| Compound | Space group | Method | Result |
|---|---|---|---|
| La2NiPd | No. 38 | r²SCAN | mean atomic volume 24.3 A^3/atom |
| HgSb2O6 | No. 162 | HSE | theoretical E_gap 2.15 eV |
| Au4TiTe4 | No. 215 | r2SCAN+rVV10 | magnetic moment per atom 0.00 Bohr magnetons per atom |
| Ag3TaS4 | I-42m | r2SCAN+rVV10 | magnetic moment per atom 0.00 Bohr magnetons per atom |